Simulation summary

Calculations on LaFeGe (space group P4/nmm, No. 129) with DFT-PBEsol yield a calculated E$_{gap}$ of 0.00 eV.
With DFT-HSE06, we obtain for AlB2-type tantalum diboride a second-order elastic constant C$_{33}$ of 492.3 GPa, a second-order elastic constant C$_{44}$ of 222.5 GPa, a Poisson's ratio ν$_{H}$ in the Hill approximation of 0.227, a speed of sound (longitudinal, polycrystalline) of 7.042 km s⁻¹, a shear sound speed (polycrystalline) of 4.184 km s⁻¹ and a Debye temperature Θ$_{D}$ from the average sound velocity of 661.5 K. Measurements on TaB2 (P6/mmm) find a Debye temperature of 452 K (calorimetric, low-temperature heat capacity).
Calculations on a two-dimensional crystal of silicon phosphide (2L, θ = 180°, P-over-hollow registry) with rVV10 yield an electron affinity of 4.59 eV.
Calculations on TaNbNi$_{3}$ (space group P2$_{1}$/m, No. 11) (m/n superlattice, m = 2, n = 2) with DFT-PBEsol yield a calculated E$_{gap}$ of 0.00 eV.
With rev-vdW-DF2, we obtain for LaRhBC (space group P4/nmm, No. 129) an E$_{form}$ of -0.47 eV per atom.
With DFT-r2SCAN, we obtain for WNi$_{3}$ (space group P4/mmm, No. 123) a volume per atom of 11.8 A^3/atom.
With PBEsol+DMFT, we obtain for Y$_{4}$CdPdAg$_{2}$ (space group P4/mmm, No. 123) (m/n superlattice, m = 1, n = 1) a largest paramagnetic-state d-shell local moment at long times of 0.017 μB, an instantaneous d-shell moment (maximum over sites) of 0.744 μB and a quasiparticle mass enhancement of 1.002.
Calculations on CuAgO$_{3}$ (space group C2, No. 5) (m/n superlattice, m = 1, n = 1) with MACE-MPA-0+D3(BJ) (machine-learned potential) yield a B$_{0}$ of 80 GPa.
Calculations on NaCaSb (space group F-43m) with RPA@r2SCAN yield an E$_{form}$ of -0.91 eV per atom.
With DFT-HSE06, we obtain for MgCu$_{2}$SnSe$_{2}$S$_{2}$ (space group P222, No. 16) (m/n superlattice, m = 2, n = 2) a calculated E$_{gap}$ of 0.81 eV.
With TPSS, we obtain for MgFePd2 (space group Pmmm) (remark: not the ground state) a magnetic moment of 0.88 μB/atom.
With SevenNet-0 (machine-learned potential), we obtain for BaEuCu2Se2F2 (space group P4mm) (1 + 1 superlattice) an isotropic shear modulus μ (Hill approximation) of 20.20 GPa, a Young's modulus (Voigt–Reuss–Hill average) of 54.39 GPa, a highest phonon frequency at q = 0 for the cell used in the calculation of 266.5 1/cm, a Poisson's ratio ν$_{H}$ in the Hill approximation of 0.346, a speed of sound (longitudinal, polycrystalline) of 3.624 km s⁻¹ and a shear sound speed (polycrystalline) of 1.758 km s⁻¹.